First-principles data

Q: What does r²SCAN+rVV10 give for ordered In0.5Al0.5Cl3 (No. 5)?
A: The average electron effective mass is 0.85 mₑ.

Q: What does rVV10 give for a sheet of NbSe2Cl2 (P-1) (1 layer)?
A: The average electron effective mass is 1.63 mₑ.

Task: estimate the r2SCAN result for ordered Mg0.2Hg0.4Zn0.4Te (No. 119).
Answer: average electron effective mass 0.08 mₑ

Task: estimate the r2SCAN result for CaZnW2O8 (No. 82).
Answer: average electron effective mass 1.02 mₑ

Task: estimate the HSE06 result for CsCaSbCl6 (No. 149).
Answer: average electron effective mass 1.26 mₑ

Task: estimate the LDA result for CsLi2Sb (No. 59).
Answer: average electron effective mass 0.20 mₑ

Q: What does LDA give for ScInAl4N6 (No. 8)?
A: The average electron effective mass is 0.30 mₑ.

Task: estimate the HSE06+D3(BJ) result for a 2D form of ordered W0.4Mo0.6S0.4Se1.6 (No. 8) (2-layer-thick film).
Answer: average electron effective mass 0.43 mₑ

Task: estimate the rev-vdW-DF2 result for γ-PdCl2.
Answer: average electron effective mass 0.62 mₑ

Task: estimate the BEEF-vdW result for Sr8Te3SeH8 (C2/m) (remark: doubtful).
Answer: average electron effective mass 0.44 mₑ

Task: estimate the r2SCAN result for Ba3SrZn3F14 (No. 157).
Answer: average electron effective mass 0.59 mₑ

Q: What does rVV10 give for MgV2Cl6 (No. 12) (remark: not the ground state; doubtful)?
A: The average electron effective mass is 1.37 mₑ.